{"compound": "Pt5Au3", "space_group": "R-3m", "method": "HSE06", "computed band gap [eV]": 0.00}
{"compound": "MoWTiSe6", "space_group": "P3m1, no. 156", "method": "r2SCAN+rVV10", "volume per atom [Å^3/atom]": 21.1}
{"compound": "Cd5Mg2S5Se2", "space_group": "R3m, no. 160", "method": "PET-OMAD-S (machine-learned potential)", "remark": "without LO-TO splitting", "top zone-centre optical mode [cm-1]": 323}
{"compound": "niobium diselenide", "space_group": "P63/mmc, no. 194", "system": "+3% [1-100] uniaxial strain, lateral dimensions fixed", "method": "MVS", "electronic DOS in a window of about ±0.4 eV centered on the Fermi energy [states/eV per atom]": 0.618}
{"compound": "Sc2HfO", "space_group": "P63/mmc", "method": "r2SCAN", "enthalpy of formation [eV/atom]": -1.60}
{"compound": "Sc4PSeS2", "space_group": "P2/m, no. 10", "system": "(100) plane strained biaxially by -1%", "method": "r2SCAN", "maximum distance from Se to its first-shell neighbors [Å]": 2.730, "ε⊥ (normal to the (100) plane) [%]": 0.886}
{"compound": "Pd4FeSi2", "space_group": "R-3m, no. 166", "method": "PBEsol+DMFT", "maximum dynamically screened moment of a d shell in the paramagnetic state [μB]": 2.591, "largest instantaneous d-shell moment m_inst [μB]": 2.748}
{"compound": "LaCoZn3", "space_group": "Pm-3m", "system": "at 15 GPa", "method": "PBEsol+U+SOC", "net magnetic moment μ [μB/atom]": 0.00}
{"compound": "CV2", "space_group": "Pbcn", "system": "at 5 GPa", "method": "LDA", "electronic DOS in a window of about ±0.4 eV centered on the Fermi energy [states/eV per atom]": 0.675}
{"compound": "Al2TeSe", "space_group": "P-3m1, no. 164", "method": "r2SCAN", "computed band gap [eV]": 1.27}
{"compound": "AlCuNiIr", "space_group": "P4mm, no. 99", "method": "AM05", "electronic DOS in a window of about ±0.2 eV centered on the Fermi energy [states/eV per atom]": 0.691, "average vF [10⁵ m/s]": 3.093}
{"compound": "Sn2SeTe", "space_group": "Cm", "system": "on the lattice of Pb2SeTe", "method": "rev-vdW-DF2", "mh* (harmonic average over directions) [m_e]": 0.220, "optical transition energy (median) [eV]": 2.081}